Calculations on the point defect Os(Hf) in monoclinic HfO2 (charge +1, spin 3/2, about C1 symmetry, nucleus: O with 1 Os at 2.05 Å and 3 Hf at 2.18 to 2.33 Å, 2.05 Å from the atom with the most spin) with DD-PBE0 on HSE06 geometries yield an isotropic part of the ¹⁷O hyperfine tensor of -3.92 MHz, a ¹⁷O dipolar hyperfine coupling T (A∥ = a_iso + 2T) of 2.80 MHz, an eQV_zz/h at the ¹⁷O nucleus of -3.39 MHz and an atomic spin population (Voronoi partitioning) of 0.091 electrons.
Calculations on the point defect Co(Hf) in ordered Hf0.5Zr0.5O2 in Pc (polar orthorhombic phase, Hf and Zr in alternate (001) planes, charge +1, spin 1, about C1 symmetry, nucleus: O with 1 Co at 1.85 Å and 2 Zr at 2.09 to 2.21 Å, 1.85 Å from the atom with the most spin) with DD-PBE0 on HSE06 geometries (remark: a lower, rearranged state exists; the ground state is unsure) yield an isotropic part of the ¹⁷O hyperfine tensor of -4.17 MHz, a ¹⁷O dipolar hyperfine coupling T (A∥ = a_iso + 2T) of -6.92 MHz, an eQV_zz/h at the ¹⁷O nucleus of -6.87 MHz and an atomic spin population (Voronoi partitioning) of 0.015 electrons.
Calculations on Cl on O's site next to Ta on Zr's site in monoclinic ZrO2 in P21/c (charge 0, spin 1, on the O site with 3 Zr at a mean 2.09 Å, about C1 symmetry, nucleus: O with 1 Ta at 2.10 Å and 3 Zr at 2.14 to 2.27 Å, 2.1 Å from the atom with the most spin) with PBEsol on HSE06 geometries yield an isotropic part of the ¹⁷O hyperfine tensor of 1.29 MHz, a ¹⁷O dipolar hyperfine coupling T (A∥ = a_iso + 2T) of -3.19 MHz, an eQV_zz/h at the ¹⁷O nucleus of -1.17 MHz and an atomic spin population (Voronoi partitioning) of 0.090 electrons.
With DD-PBE0 on HSE06 geometries, we obtain for Al on Si's site next to interstitial Na in alpha-quartz SiO2 in P3221 (charge -1, spin 1/2, about C1 symmetry, nucleus: O with 2 Si at 1.59 to 1.73 Å and 1 Na at 2.43 Å, 1.73 Å from the atom with the most spin) (remark: this charge is never the stable one) an isotropic part of the ¹⁷O hyperfine tensor of -24.3 MHz, a ¹⁷O dipolar hyperfine coupling T (A∥ = a_iso + 2T) of -2.66 MHz, an eQV_zz/h at the ¹⁷O nucleus of -5.18 MHz and an atomic spin population (Voronoi partitioning) of 0.021 electrons.
Calculations on Al(Ga)-Be(Ga) in monoclinic Ga2O3 (charge 0, spin 1/2, on the Ga site with 4 O at a mean 1.84 Å and the Ga site with 6 O at a mean 2.00 Å, about C1 symmetry, nucleus: O with 1 Be at 2.01 Å and 2 Ga at 2.08 Å, with the most spin) with PBEsol on HSE06 geometries yield an isotropic part of the ¹⁷O hyperfine tensor of -26.7 MHz, a ¹⁷O dipolar hyperfine coupling T (A∥ = a_iso + 2T) of -97.1 MHz, an eQV_zz/h at the ¹⁷O nucleus of -8.75 MHz and an atomic spin population (Voronoi partitioning) of 0.672 electrons.
With HSE06, we obtain for B on Mg's site next to Ti on Mg's site in MgO in Fm-3m (charge +1, spin 1, about C1 symmetry, nucleus: O with 4 Mg at 2.01 to 2.08 Å and 1 Ti at 2.08 Å, 2.08 Å from the atom with the most spin) an isotropic part of the ¹⁷O hyperfine tensor of 1.63 MHz, a ¹⁷O dipolar hyperfine coupling T (A∥ = a_iso + 2T) of -1.75 MHz, an eQV_zz/h at the ¹⁷O nucleus of 1.62 MHz, a quadrupole asymmetry parameter of 0.37, an atomic spin population (Voronoi partitioning) of 0.026 electrons and a site-projected net spin of p character (PAW sphere) of 0.003 electrons.
Calculations on Ca(Al)-v(Al) in alpha-Al2O3 in R-3c (charge -3, spin 1/2, about C1 symmetry, nucleus: O with 4 Al at 1.87 to 2.05 Å, 2.74 Å from the atom with the most spin) with HSE06 yield an isotropic part of the ¹⁷O hyperfine tensor of -6.19 MHz, a ¹⁷O dipolar hyperfine coupling T (A∥ = a_iso + 2T) of -5.54 MHz, an eQV_zz/h at the ¹⁷O nucleus of 1.71 MHz, a quadrupole asymmetry parameter of 0.36, an atomic spin population (Voronoi partitioning) of 0.029 electrons and an integrated s spin density inside the atomic PAW sphere of 0.001 electrons.
Calculations on the point defect Ru(Zn) in ZnO (charge 0, spin 2, about Cs symmetry, nucleus: O with 3 Zn at 1.95 to 1.96 Å and 1 Ru at 2.19 Å, 2.19 Å from the atom with the most spin, mean of 2 alike) with HSE06 yield an isotropic part of the ¹⁷O hyperfine tensor of -16.9 MHz, a ¹⁷O dipolar hyperfine coupling T (A∥ = a_iso + 2T) of -2.38 MHz, an eQV_zz/h at the ¹⁷O nucleus of -0.85 MHz, a quadrupole asymmetry parameter of 0.86, an atomic spin population (Voronoi partitioning) of 0.125 electrons and an integrated s spin density inside the atomic PAW sphere of 0.008 electrons.
With HSE06, we obtain for the point defect Co(Ti) in tetragonal SrTiO3 in I4/mcm (charge +1, spin 1, about C1 symmetry, nucleus: O with 1 Co at 1.85 Å, 1 Ti at 2.14 Å and 4 Sr at 2.69 to 2.76 Å, 1.85 Å from the atom with the most spin) (remark: a lower, rearranged state exists; some of the distortion may be the host's own) an isotropic part of the ¹⁷O hyperfine tensor of -3.58 MHz, a ¹⁷O dipolar hyperfine coupling T (A∥ = a_iso + 2T) of 12.5 MHz, an eQV_zz/h at the ¹⁷O nucleus of -10.9 MHz, a quadrupole asymmetry parameter of 0.06, an atomic spin population (Voronoi partitioning) of -0.135 electrons and an integrated s spin density inside the atomic PAW sphere of -0.001 electrons.
With HSE06, we obtain for v(O)-H(i) in zircon (ZrSiO4) (charge -2, spin 1/2, about C1 symmetry, nucleus: O with 1 Si at 1.62 Å and 2 Zr at 2.10 to 2.29 Å, 2.29 Å from the atom with the most spin) an isotropic part of the ¹⁷O hyperfine tensor of -3.85 MHz, a ¹⁷O dipolar hyperfine coupling T (A∥ = a_iso + 2T) of -3.34 MHz, an eQV_zz/h at the ¹⁷O nucleus of -3.21 MHz, a quadrupole asymmetry parameter of 0.73, an atomic spin population (Voronoi partitioning) of 0.033 electrons and a site-projected net spin of p character (PAW sphere) of 0.011 electrons.